When Al2 As2 Ga1 P1 (space group Cm, #8) (-2.25% (001) biaxial strain) is calculated with PBEsol, the computed bandgap energy is 1.08 eV.
When In4Ga3AlN8 (space group Pm) (+1.5% shear strain between [001] and [010]) is calculated with PBE0@PBE, the computed bandgap energy is 2.04 eV.
Experiment gives unstrained SbI3 (R-3) a band gap of 2.3 eV. We ran rev-vdW-DF2 on trigonal antimony triiodide (+1% equibiaxial strain in (0001), other strain components zero) and found that its computed bandgap energy is 1.96 eV.
Measurements on HfSe2 (P-3m1) find a band gap of 1.13 eV (n-type). We ran HSE06 on 1T-hafnium diselenide (space group P-3m1, #164) and found that its computed bandgap energy is 1.04 eV.
We ran HSE06@PBE on Al1 Ga1 S3 (space group R32, #155) and found that its computed bandgap energy is 2.15 eV.
When sodium peroxide (NaO) (space group P-62m, #189) is calculated with PBEsol, the computed bandgap energy is 1.82 eV.
Measurements on GaAs (F-43m) find a band gap of 1.42 eV (cubic, direct). When gallium arsenide (GaAs) is calculated with HSE06@PBE, the computed bandgap energy is 1.22 eV.
We ran HSE06@PBE on YGaAlN3 (space group Cm) and found that its computed bandgap energy is 3.72 eV.
When In2 Ni8 Se1 (space group P4/mmm, #123) is calculated with AM05, the computed bandgap energy is 0.00 eV.
We ran LDA on C1 O4 Si1 (space group I41md, #109) and found that its computed bandgap energy is 4.94 eV.
When P1 Pb1 Te3 (space group P21/c, #14) is calculated with r²SCANh, the computed bandgap energy is 1.14 eV.
In experiments on Si0.5Ge0.5 (alloy, amorphous), the optical gap is 1.45 eV (film, hydrogenated a-Si,Ge:H, about 50 at.% Ge, glow discharge, Tauc plot). When ordered Si0.5Ge0.5 (space group Pmm2, #25) (+2.4% (001) biaxial strain) is calculated with PBE0@PBE, the computed bandgap energy is 1.26 eV.
When a nanosheet of Bi3 Ge2 Sb1 Te8 (biaxial strain ε_∥ = -3%) is calculated with HSE06@PBE, the computed bandgap energy is 1.14 eV.
We ran GW (G0W0 from PBE) on ScIn2GaN4 (space group Cm) (at 7.5 GPa) and found that its computed bandgap energy is 1.93 eV.
When Be3La2Sb4 (space group P-6m2) is calculated with PBEsol+SOC, the computed bandgap energy is 0.00 eV.
When Mo1 P3 Ta1 W1 (space group P3m1, #156) (+4.5% strain applied along the [0001] axis) is calculated with LDA, the computed bandgap energy is 0.00 eV.
We ran AM05 on Ag1 H8 Li3 N4 (space group I-4, #82) (+1.5% (001) biaxial strain) and found that its computed bandgap energy is 1.77 eV.
When Ba3CdF8 (space group Pm-3m) is calculated with PBE, the computed bandgap energy is 4.51 eV.
Experimentally, unstrained CsCl (CsCl type, Pm-3m) has a band gap of 8.3 eV (mostly low-temperature values). When alpha-CsCl (space group Pm-3m) (-1.5% biaxial strain in the (001) plane) is calculated with AM05, the computed bandgap energy is 5.43 eV.
As measured, BaTiO3 (Pm-3m) has a band gap of 3.41 eV (thermal gap from high-temperature equilibrium conductivity (above 600 C), conductivity minimum vs PO2). When cubic BaTiO3 (space group Pm-3m) is calculated with HSE06, the computed bandgap energy is 3.03 eV.
When Al2 Cu1 Ni2 Pt1 (space group P-4m2, #115) (at 20 GPa) is calculated with PBE, the computed bandgap energy is 0.00 eV.
When Sb4 Si3 (space group P63/m, #176) (+1.5% strain applied along the [1-100] axis) is calculated with PBEsol, the computed bandgap energy is 0.00 eV.
In the lab, unstrained TiO2 (brookite, Pbca) shows a band gap of 3.2 eV. When brookite TiO2 (space group Pbca) (+0.8% biaxial strain in the (010) plane) is calculated with PBE0, the computed bandgap energy is 4.56 eV.
When Cd2 Cr1 Pt2 Ru1 (space group R3m, #160) is calculated with RPBE (remark: doubtful), the computed bandgap energy is 0.00 eV.
When 2H-copper indium oxide (space group P63/mmc, #194) is calculated with GW (G0W0 from PBEsol), the computed bandgap energy is 1.44 eV.
We ran r2SCAN on Pt2 Rb1 S3 (space group R-3m, #166) (with the lattice vectors of KPt2S3) and found that its computed bandgap energy is 1.35 eV.
Measurements on WO3 (phase not stated) find a band gap of 2.8 eV (indirect, approximate). When tungsten trioxide (WO3) (space group Pm-3m, #221) is calculated with HSEsol, the computed bandgap energy is 1.64 eV.
We ran PBE0@PBE on lead metaniobate (PbNb2O6) (space group R3, #146) (+1.5% equibiaxial strain in (0001), other strain components zero) and found that its computed bandgap energy is 5.13 eV.
We ran PBE+U on Bi1 O6 Pb2 Ta1 (space group P4/mmm, #123) and found that its computed bandgap energy is 0.00 eV.
We ran PBEsol on C4 Pb3 Sn1 (space group P3m1, #156) and found that its computed bandgap energy is 0.00 eV.
When Ge2 O8 Si1 Zr1 (space group C2/m, #12) is calculated with r2SCAN, the computed bandgap energy is 2.92 eV.
We ran PBEsol on C1 Nb2 Pb1 (space group P63/mmc, #194) and found that its computed bandgap energy is 0.00 eV.